{"compound": "LaPd2Al3", "space_group": "P6/mmm, No. 191", "method": "r2SCAN", "bulk modulus K [GPa]": 113}